Computed values

HSE06 with spin–orbit coupling gives Sb for Ge in plane 5 (site 1, with 4 Ge as neighbours) at a contact of amorphous Ti0.50Ge0.50 on Ge, sample 1 a segregation energy with respect to a bulk site of -0.37 eV and a change in electron Schottky barrier height of -0.861 eV.